DFT results

At the HSE06 (relaxed in HSE06) level, oxygen interstitial in low-density a-InGaZnO4 with a density of 4.75 g cm⁻³ (at a site where it rests at charge 0 as a peroxide ion, with O bonded to Zn at 2.01 Å, In at 2.25 Å, and O bonded to Ga at 1.90 Å, In at 2.27 Å) (remark: a learned potential made the glass; not checked against measurements, and a related check on crystals missed; one site in one model; includes a lasting rearrangement of the glass; a lower form of another sort isn't counted) shows a U_eff of -0.83 eV.
At the transition-state theory on optB88-vdW//r2SCAN+rVV10 level, the reaction [C2H6N]* + Ru(dmbd)(CO)3 → [C2H6N]Ru(dmbd)(CO)2* + CO (Ru(dmbd)(CO)3 = tricarbonyl(2,3-dimethylbutadiene)ruthenium) at a full inhibitor layer of bis(dimethylamino)dimethylsilane (bound by SiMe2(NMe2)2 → SiC4H12N* + C2H6N*; 1.1 per nm²), less one molecule per cell, on clean TiN(100) (1.78 nm² cell, gas at 10 Pa) (remark: not checked against measurements; a lower path may exist; from a constrained structure, not a true saddle; with estimated vibrations) shows a kB T² d ln k/dT for the reaction from the adsorbed state at 250 °C of 2.91 eV, a log k (base 10, k in s⁻¹) for the surface reaction from the adsorbed state at 250 °C of -15.0, a log10 of the reverse rate constant in s⁻¹ at 250 °C of 4.6 and a log10 of the reactive sticking coefficient at 250 °C of -20.9.
According to r2SCAN+rVV10, the reaction N-H* + AlHMe2 → N-AlMe2* + H2 (AlHMe2 = hydridodimethylaluminium) on a-Si3N4 surface bearing 4.3 NH2 groups and 4.3 NH groups per nm² (1.16 nm² cell) (remark: not checked against measurements; its edge-sharing tetrahedra may be unusually reactive; one patch of a glass that a learned potential made; the slab has a lower form) has an E(separated products) − E(separated reactants) of -2.10 eV.
According to rev-vdW-DF2, SiH2Br2 adsorbed on Si-terminated C49-TiSi2(021) (axes a < c < b) (remark: some starts fell apart, so it may be short-lived) has an intramolecular Br–Si bond length of the adsorbed species of 2.23 angstrom and a maximum Si-H bond length within the adsorbate of 1.49 angstrom.
At the HSE level, the tetragonal polymorph of HfO2 (P42/nmc) with 12.5% of its cation sites taken by La and 12.5% by Ta (stress-free, one quasi-random Hf24La4Ta4O64 cell) (remark: not checked against measurements; the tetragonal cell is distorted, and is tetragonal only on average) shows an orientationally averaged ε∞ of 4.45.
At the r2SCAN+rVV10//rev-vdW-DF2 level, the reaction Ir(EtCp)* + O* → Ir(cyclo[C(CHCH3)CHCHCHCH])* + OH* on Ir(111) (remark: this method puts whole depositions too far uphill) shows a reaction energy for separately adsorbed reactants and products of 0.33 eV.
At the r2SCAN+rVV10 level, the (101) surface of rutile (P42/mnm) TiO2 (with water at a chemical potential of -1.5 eV from a free molecule's energy at 0 K, lowest termination found) (remark: this method missed its lab check) shows a surface energy of 1.44 J/m².
According to ωB97M(2) with measured sublimation enthalpies, the reaction Ru(EtCp)2(g) + 4 chd(g) → Ru(s) + 19/3 C6H6(g) + 6 H2(g) (chd: 1,3-cyclohexadiene) (remark: the same calculation in ωB97M-V missed its lab check) has a 298 K reaction enthalpy of 0.42 eV.
According to r²SCAN, a P_{Si}-Hf_{Si} pair in quartz (silicon dioxide) (space group #154) (charge +1) (remark: such values missed their lab check) has an O 1s EB(defective) − EB(pristine) in the initial-state picture for an atom 0.6 Å from the defect centre of 1.94 eV, an O 1s EB(defective) − EB(pristine) in the initial-state picture for an atom 2.3 Å from the defect centre of 2.31 eV, an initial-state ΔEB(O 1s), defective minus perfect crystal, for a single atom 2.6 Å from the defect centre (lower signed value of 2 site types there) of 0.56 eV, an initial-state O 1s core-level binding energy shift relative to the pristine crystal for an atom 2.6 Å from the defect center (higher value of 2 inequivalent site types at that distance) of 2.35 eV, an initial-state ΔEB(O 1s), defective minus perfect crystal, for a single atom 2.9 Å from the defect centre (lower signed value of 2 site types there) of 0.53 eV and an initial-state O 1s core-level binding energy shift relative to the pristine crystal for an atom 2.9 Å from the defect center (higher value of 2 inequivalent site types at that distance) of 2.28 eV.
According to rev-vdW-DF2//r2SCAN+rVV10, copper (111) surface, bare before adsorption, with 6.1 × 10¹⁴ H atoms/cm² adsorbed (0.66 nm² cell) (remark: r2SCAN+rVV10 missed its lab check on level shifts) has a work function Φ of 5.04 eV and a Φ(modified) − Φ(unmodified) of -0.02 eV.
According to GGA-PBEsol, ZrHg3 (space group #221) (r2SCAN structure) (remark: the lattice has imaginary phonons at 295 K in one or more functionals) has an average Fermi velocity of 5.01 ×10⁵ m/s.
At the r2SCAN+rVV10//rev-vdW-DF2 level, cyclo-C(CCH)CCHCHCH/NiSi(111) (Ni/Si termination) (remark: the same calculation in rev-vdW-DF2 missed its lab check) shows a formation energy ΔEf with respect to gaseous CH4 and H2 of 8.64 eV.